First-principles data

We ran r²SCAN on a neutral Ag vacancy (site 1 of 4) in Au4Ag7Sb [C2/m] (36-atom cell) and found that its density of states within about 0.4 eV of the Fermi level is 0.253 states/eV per atom.
We ran HSE on monoclinic La2AsSe [No. 15] and found that its density of states within about 0.4 eV of the Fermi level is 0.335 states/eV per atom.
When T′-phase lanthanum cuprate is calculated with BEEF-vdW, the density of states within about 0.4 eV of the Fermi level is 0.260 states/eV per atom.
When a neutral Ag-on-La antisite in LaAg2O4 [C2/c] (28-atom cell) is calculated with GGA-PBEsol, the density of states within about 0.4 eV of the Fermi level is 0.393 states/eV per atom.
When tetragonal Mg3TiRh4 intermetallic [No. 123] is calculated with BEEF-vdW, the density of states within about 0.4 eV of the Fermi level is 0.415 states/eV per atom.
We ran r²SCAN on V_W⁰ (site 6 of 6) in orthorhombic ZrTaW14 intermetallic [No. 65] (supercell of 32 atoms) and found that its density of states within about 0.4 eV of the Fermi level is 0.482 states/eV per atom.
When Si_As in tetragonal In4NPAs2 [No. 111] (1 in every 8 substituted) is calculated with DFT-LDA, the density of states within about 0.4 eV of the Fermi level is 0.215 states/eV per atom.
We ran r²SCAN on Ir2Al8Ge [C2/m] and found that its density of states within about 0.4 eV of the Fermi level is 0.232 states/eV per atom.
We ran GGA-PBEsol on Zn substituting for Ga (site 2 of 3) in HfRh4Ga3 [P4/mmm] (1 in 12) and found that its density of states within about 0.4 eV of the Fermi level is 0.343 states/eV per atom.
We ran GGA-PBEsol on a neutral Ir vacancy in ZrTiIr2Co2Zn2 [P-4m2] (32-atom cell) and found that its density of states within about 0.4 eV of the Fermi level is 0.445 states/eV per atom.
We ran HSE on Ir_Pt (11-fold site) in tetragonal platinum tin phosphide (Pt5SnP) [No. 123] (1 in every 20 substituted) and found that its density of states within about 0.4 eV of the Fermi level is 0.245 states/eV per atom.
We ran HSE on V_Y⁰ in tetragonal YZnIn6 intermetallic [No. 123] (supercell of 32 atoms) and found that its density of states within about 0.4 eV of the Fermi level is 0.410 states/eV per atom.
We ran GGA-PBEsol on a neutral Au vacancy (next to 4 Au, 6 Mn and 2 Pd) in Mn2PdAu3 [Cmmm] (36-atom cell) and found that its density of states within about 0.4 eV of the Fermi level is 0.527 states/eV per atom, its net spin moment of the cell is 0.000 μB and its largest spin moment on one atom is 4.010 μB.
We ran HSE on V_Al⁰ (next to 2 N) in monoclinic Ga4Al4N5As3 [No. 8] (supercell of 32 atoms) and found that its density of states within about 0.4 eV of the Fermi level is 0.129 states/eV per atom.
When V6MnIn [Pm-3] is calculated with r2SCAN+rVV10, the density of states within about 0.4 eV of the Fermi level is 0.924 states/eV per atom.
We ran rMS-RPBEl on orthorhombic tantalum tungsten sulfide (TaW3S8) [No. 44] and found that its density of states within about 0.4 eV of the Fermi level is 0.235 states/eV per atom.
We ran TM on Sn_Cr in A15 trichromium silicide (1 in every 24 substituted) and found that its density of states within about 0.4 eV of the Fermi level is 0.729 states/eV per atom.
We ran r2SCAN+rVV10 on Ge_Ni⁰ (11-fold site) in hexagonal hafnium nickel germanide (HfNi3Ge2) [No. 194] (supercell of 36 atoms) and found that its density of states within about 0.4 eV of the Fermi level is 0.471 states/eV per atom.
We ran rVV10 on vanadium replacing niobium in triclinic niobium rhenium sulfide (NbReS4) [No. 2] (1 in every 6 substituted) (remark: doubtful: the cells may differ in a second way, such as a distortion that only some of them made, so their differences needn't come from the stated change) and found that its density of states within about 0.4 eV of the Fermi level is 0.376 states/eV per atom.
We ran r2SCAN+rVV10 on trigonal Pd6Ge2Sb [No. 157] and found that its density of states within about 0.4 eV of the Fermi level is 0.218 states/eV per atom.
We ran r²SCAN on HfZr2 [P6/mmm] and found that its density of states within about 0.4 eV of the Fermi level is 0.812 states/eV per atom.
When a neutral Pd vacancy (12-fold site) in Pd5HgSe [P4/mmm] (28-atom cell) is calculated with HSEsol, the density of states within about 0.4 eV of the Fermi level is 0.265 states/eV per atom.
When tetragonal TaMnNi6 intermetallic [No. 123] is calculated with PBEsol+SOC, the density of states within about 0.4 eV of the Fermi level is 0.608 states/eV per atom, the largest spin moment on one atom is 3.470 μB and the largest orbital moment on one atom, in size is 0.021 μB.
We ran GGA-PBEsol on V_S⁰ in tetragonal hafnium gallium sulfide (HfGaS) [No. 129] (supercell of 48 atoms) and found that its density of states within about 0.4 eV of the Fermi level is 0.372 states/eV per atom.
When a neutral Ga-on-Zr antisite (11-fold site) in Zr5Ga2Sb [Fmmm] (32-atom cell) is calculated with r²SCAN, the density of states within about 0.4 eV of the Fermi level is 0.946 states/eV per atom.
When Ta_Hf in hexagonal hafnium vanadium germanide (Hf3V2Ge3) [No. 193] (1 in every 12 substituted) is calculated with vdW-DF2, the density of states within about 0.4 eV of the Fermi level is 0.643 states/eV per atom.
We ran GGA-PBEsol on Au_Pd (12-fold site) in tetragonal palladium indium germanide (Pd5InGe) [No. 123] (1 in every 20 substituted) and found that its density of states within about 0.4 eV of the Fermi level is 0.319 states/eV per atom.
When V_Ba⁰ in tetragonal BaAgGa6 intermetallic [No. 123] (supercell of 32 atoms) is calculated with r²SCAN (remark: doubtful: the average over energy may be far from the value at the Fermi level itself, and can even change the other way), the density of states within about 0.4 eV of the Fermi level is 0.287 states/eV per atom.
When TaNbC2 [P-3m1] is calculated with rev-vdW-DF2, the density of states within about 0.4 eV of the Fermi level is 0.427 states/eV per atom.
When cubic barium calcium ruthenium oxide (Ba2CaRuO6) [No. 225] is calculated with HSE (remark: not the ground state), the density of states within about 0.4 eV of the Fermi level is 0.304 states/eV per atom, the spin polarisation near the Fermi level is 99.74 % and the largest spin moment on one atom is 1.286 μB.
We ran r²SCAN on Ge_In in tetragonal ScPt6In intermetallic [No. 123] (1 in every 4 substituted) and found that its density of states within about 0.4 eV of the Fermi level is 0.557 states/eV per atom.
We ran WC on Cu_Pd⁰ (site 2 of 4) in tetragonal Pd9CuIn2 intermetallic [No. 123] (supercell of 24 atoms) and found that its density of states within about 0.4 eV of the Fermi level is 0.777 states/eV per atom.